Simulation summary

We ran DFT-r2SCAN on TaW (space group P21/m) and found that its volume per atom is 16.8 Å³/atom.